Simulation summary

Co₃S₄ (space group I4₁/amd), point defect Mg_Co (6-fold site), 1 out of 12 by r2SCAN (remark: doubtful) → density of states within about 0.4 eV of the Fermi energy 0.661 states/eV per atom
AuCu₃Sn₄ (space group Cmce) by PBEsol (remark: doubtful) → density of states within about 0.4 eV of the Fermi energy 0.312 states/eV per atom